DFT results

1. Cd₃Cs₂Se₄ in Ibam: HSE formation energy -1.00 eV/atom
2. AlCa₃Sb₃ in Cmce: r2SCAN+rVV10 formation energy -0.99 eV/atom
3. PbNa₂I₄ in I4/mmm: r²SCAN formation energy -1.16 eV/atom
4. MnC₂N₂ in P-43m: r²SCAN largest site-resolved magnetic moment 3.89 μ_B, magnetisation μ0M 0.00 T, E(lowest non-FM order) − E(FM) -88 meV per magnetic atom